Calculated properties

| crystal | space group | case | method | remark | result | measured |
|---|---|---|---|---|---|---|
| CsPbI2Br perovskite | P4/mmm | - | PET-MAD-S 1.6 (machine-learned potential) | - | ΔHf -1.41 eV/atom | - |
| In2GaAl5N8 | P3m1 | +1.6% equibiaxial strain in (0001) | GGA-PBE | - | relative change in the (0001) interplanar spacing -0.877 % | - |
| Sr2InPO6 | P4/mmm | - | AM05 | - | electron band mass 0.26 mₑ | - |
| IrAl3 | Pmm2 | - | r2SCAN+rVV10 | - | compression modulus 167 GPa | - |
| LiPSe2 | Cc | - | GGA-PBE | doubtful | average high-frequency dielectric constant 9.089; static refractive index n(0) averaged over directions 3.015 | - |
| CrOBr | - | nanosheet, in-plane εxx = εyy = +3% | GGA-PBEsol | - | directionally averaged hole effective mass (harmonic mean) 0.554 mₑ; max. atomic spin moment ms 2.457 μ_B; strain-induced change in total energy 19.88 meV atom⁻¹; mean in-plane stress (σxx + σyy)/2 (negative in compression) 4.816 N/m | - |
| Sn | Imma | - | GGA-PBEsol | - | density of electronic states g(E) within roughly 0.4 eV on either side of the Fermi level 0.469 states/eV per atom | - |
| Sc2InN3 | C2/m | - | GGA-PBEsol | - | minimum first-shell distance around In 2.290 Å; first-shell In bond distance (max.) 2.320 Å | - |
| MgZnO2 | P3m1 | - | GGA-PBE | - | volume per atom 12.3 Å³/atom | - |
| CaNiSnO4 | Pnma | - | PBE+U | - | net magnetization 0.29 Bohr magnetons per atom | - |
| Cd4SnSeTe4 | R3m | - | LDA | - | ΔHf -0.30 eV/atom | - |
| Pt3NiGe2Si2 | Pm | - | SCAN | doubtful: it includes the strain energy of another functional's geometry | ΔHf -0.64 eV/atom | - |
| Ga3AsP2O12 | C2 | -0.8% equibiaxial strain in (001) | CHGNet 0.3.0 (machine-learned potential) | - | strain-induced change in total energy 0.194 meV atom⁻¹; mean in-plane normal stress in the tension-positive convention -0.254 GPa | - |
| Mo4CP2 | P-62m | - | SCAN | doubtful: it includes the strain energy of another functional's geometry | ΔHf -0.33 eV/atom | - |
| Na2Cd3Te4 | P-43m | 1 GPa | GGA-PBEsol | - | calculated band-gap energy 0.98 eV | - |
| Li2Cr3NbO8 | R-3m | at the lattice parameters of Li2Ti3NbO8 | revPBE | - | max. atomic spin moment ms 2.834 μ_B | - |
| hcp Au | P63/mmc | +1% biaxial strain in (11-20), no Poisson relaxation | optB88-vdW | without LO-TO splitting | highest optical phonon frequency at Γ 141 cm^-1 | - |
| AlBN2 | P-4m2 | +2% equibiaxial strain in (100) | GGA-PBE | - | volume per atom 8.5 Å³/atom | - |
| Ce3ZrO8 | C2/c | +3.6% biaxial strain in the (010) plane, other dimensions held | r2SCAN0 | - | calculated min. direct gap 4.294 eV | - |
| HfTiB2 | P21/m | - | AM05 | - | density of electronic states g(E) within roughly 0.2 eV on either side of the Fermi level 0.508 states/eV per atom | - |
| Ge3N4 | P31c | - | r²SCAN | - | static dielectric constant ε0 9.2 | Ge3N4 (phase not stated): static permittivity = 6.5 (film) |
| CuFeSeTe | R3m | - | PET-OMat-S (machine-learned potential) | - | compression modulus 65 GPa | - |
| AgAlSn | I4mm | - | GGA-PBEsol | doubtful | density of electronic states g(E) within roughly 0.2 eV on either side of the Fermi level 0.451 states/eV per atom; mean Fermi speed 10.03 10⁵ m/s | - |
| CsCdIBr2 | P4/mmm | - | PET-OMAD-S (machine-learned potential) | - | lowest zone-centre optic mode frequency (negative when imaginary) 13.97 cm^-1 | - |